Computed values

1. KAgLa2Cd2F12 (P-6): r²SCAN formation energy referenced to the P-6 phases of KLaCdF6 and AgLaCdF6 0.841 meV atom⁻¹